Calculated properties

L12 Fe<sub>3</sub>Pt, Cu atom occupying a Fe lattice site, 1 in 24 by PBEsol -> unit-cell edge length a 3.673 Å, average nearest-neighbor distance at the 12-coordinate dopant site 2.590 Å, volumetric strain based on volume per atom -0.063 %